Calculated properties

With r2SCAN, we obtain for triclinic CuAg2PO4 (space group P1, triclinic) an electron effective mass m* along a direction tilted 31° from the reciprocal axis a* of 0.49 m_0, an effective electron mass along a direction 26° from [010] of 1.2 m_0 and a conduction-band effective mass at 25° from the c axis of 2.1 m_0.
With r2SCAN, we obtain for orthorhombic Zn4Cu5Ca2 (space group Fmmm, orthorhombic) a bare Drude plasma energy of 5.16 eV, a minimum Drude plasma frequency over polarization directions of 4.67 eV, a lowest plasmon frequency of 11.07 eV, a −ε_1/ε_2 at 633 nm of 1.3, a solar absorptance of an opaque sample of 26 % and a T_vis of a 10 nm film of 39 %.
Calculations on Ni2CuSb (space group I4/mmm) with r2SCAN yield a Ni 3d partial density of states at the Fermi level per eV per Ni atom of 0.54, a Cu 3d partial density of states at the Fermi level per eV per Cu atom of 0.12, a Sb 5s partial density of states at the Fermi level per eV per Sb atom of 0.058 and a Sb 5p partial density of states at the Fermi level per eV per Sb atom of 0.37.
With r2SCAN, we obtain for hexagonal Pd6YP4 (space group P-6m2, hexagonal) (remark: elastically unstable) a density of 8.30 g cm⁻³.
With r²SCAN+rVV10, we obtain for Na4Tm3ScTe8 (space group R-3m) an energy separation between the two highest valence bands of 0.00 eV.
Calculations on Tl2PmSmSe4 (space group P2/m) with r²SCAN+rVV10 yield an effective mass of holes along c* of 0.18 m_0, a hole effective mass along the a axis of 0.39 m_0 and a hole eff. mass (b direction) of 0.39 m_0.
With r2SCAN, we obtain for tetragonal AgLaCa2 (space group P4mm, tetragonal) a lanthanum 5d occupation number per atom of 2.5, an occupied La 5d band center relative to the Fermi level of -1.08 eV, a lanthanum 4f occupation number per atom of 0.1, an occupied La 4f band center relative to the Fermi level of -1.02 eV, a silver 4d occupation number per atom of 9.8 and an occupied Ag 4d band center relative to the Fermi level of -5.01 eV.
Calculations on monoclinic SnGaPd6Ba2 (space group C2/m, monoclinic) with r2SCAN yield a bulk modulus K of 73 GPa.